At the HSE level, CsMgTiBr$_6$ [C2] shows a sizes of the largest moments within atomic spheres (Ti) of 0.87 μB.
According to r²SCAN shifted to the HSE06 gap, FrCm(SeO4)2 [P-3] has an onset of direct absorption at 1 per μm of 5.71 eV, a computed onset above band gap of 0.21 eV, an onset of direct absorption at 10 per μm of 6.43 eV, a direct absorption at 589 nm of 0.00 per μm and an efficiency of an ideal solar cell 0.5 μm thick by direct absorption of 0.0 %.
At the r²SCAN level, TiFeCo$_2$ [P4/mmm] shows a permittivity at 633 nm (ε1) of 9.5 and a permittivity at 633 nm (ε2) of 29.
According to HSE, CaZnSi$_3$O$_8$ [P-1] has a computed band gap of 6.08 eV.